Simulation summary

Calculations on Zr₂TiV₆Mn₃ (#71) (+1% uniaxial strain along [001]) with PBEsol yield a density of states within about 0.4 eV of the Fermi energy of 1.073 states/eV per atom, an E(ε) − E(0) of 1.024 meV per atom and a longitudinal stress in uniaxial tension (+) or compression (−) of 2.166 GPa.

With LDA, we obtain for Zn2CrS4 (Aem2) a density of states within about 0.4 eV of the Fermi energy of 0.315 states/eV per atom, a spin polarization near the Fermi level of 92.38 % and a maximum site-projected spin moment of 2.078 μB.

Calculations on SrMn₂N₃ (#63) (-1.5% biaxial strain in the (010) plane) with PBEsol yield a density of states within about 0.4 eV of the Fermi energy of 0.596 states/eV per atom, an E(ε) − E(0) of 4.962 meV per atom and an average in-plane normal stress (+ tensile, − compressive) of -3.328 GPa.

Calculations on Ir₆CoNi (#12) (spins 120° spiral) with SOGGA yield a density of states within about 0.4 eV of the Fermi energy of 1.199 states/eV per atom, a maximum site-projected spin moment of 0.360 μB and an energy referenced to the solution from a parallel initial spin alignment of 3.853 meV per Co atom.

With rev-vdW-DF2, we obtain for NbSn3S3Se5 (Pm) (remark: doubtful: the average over energy may be far from the value at the Fermi level itself, and can even change the other way) a density of states within about 0.4 eV of the Fermi energy of 0.226 states/eV per atom.

Calculations on Ta₃V₇FeAl (#156) with AM05 yield a density of states within about 0.4 eV of the Fermi energy of 1.018 states/eV per atom.

Calculations on Pt₉LiAg₂ (#164) (+1.6% biaxial strain in the (0001) plane, other dimensions held) with PBEsol yield a density of states within about 0.4 eV of the Fermi energy of 0.827 states/eV per atom, an E(ε) − E(0) of 11.43 meV per atom and an average in-plane normal stress (+ tensile, − compressive) of 7.602 GPa.

With HSE06+D3(BJ), we obtain for Hf₃NbSe₈ (#187) (on the lattice of Mo3NbSe8) a density of states within about 0.4 eV of the Fermi energy of 0.222 states/eV per atom.